With DFT-r2SCAN, we obtain for Ca2Pt2Zn (Cmmm) a magnetization M of 0.00 μB per atom. Calculations on the Re-Co-Os-Ir compound ReCoOs2Ir4 (P4/nmm, No. 129) with DFT-r2SCAN yield a magnetization M of 0.00 μB per atom. With r2SCANh, we obtain for BC2N (Pmmn, No. 59) a magnetization M of 0.00 μB per atom. With r2SCAN+U, we obtain for barium molybdenum technetium oxide (Ba6Mo2Tc3O18) (R-3m, No. 166) (remark: the magnetic order is undecided) a magnetization M of 0.10 μB per atom.